Calculated properties

## ZnPd2Ca in R-3m, No. 166
DFT-r2SCAN results
unscreened Drude plasma energy: 5.87 eV
minimum unscreened plasma energy over polarizations: 4.47 eV
lowest plasmon energy ħω_pl: 7.12 eV
localized surface plasmon resonance quality factor −ε_1/ε_2 at 633 nm: 0.33
solar absorptivity of the opaque material: 36 %
light transmittance τ_v of a 10 nm layer: 44 %

## BiPd2Y5 in I4/mcm, No. 140
DFT-r2SCAN results
average volume per atom: 26.3 Å³/atom

## ZrGe2O6 in P-31m, No. 162
r2SCAN shifted to the HSE06 gap results
static index of refraction (electronic only): 1.97
electronic dielectric constant: 3.90
refractive index at 589 nm: 2.01
optical anisotropy Δn in the long-wavelength limit: 0.001
refractive-index anisotropy at 589 nm: 0.003
Abbe coefficient: 44

## ZnPt8Ni2 in C2/m, No. 12
DFT-r2SCAN results
ΔE_f: -0.18 eV atom⁻¹

## Al5PtNiSr in Imm2, No. 44
DFT-r2SCAN results
DOS at the Fermi level: 0.29 per eV per atom

## RhY4S3 in Cmmm, No. 65
DFT-r2SCAN results
ratio of absorption cross-section to particle volume for a small sphere suspended in water at wavelengths of 400 to 700 nm: 19 μm²/μm³
ratio of absorption cross-section to particle volume for a small sphere suspended in water at wavelengths of 700 to 1350 nm: 15 μm²/μm³

## molybdenum monoarsenide (MoAs) in P-6m2, No. 187
DFT-r2SCAN results
calculated VBM–CBM gap: 0.00 eV

## Li4Fe2Cr3Ti3O16 in P1
r2SCAN+U results
magnetization: 0.083 T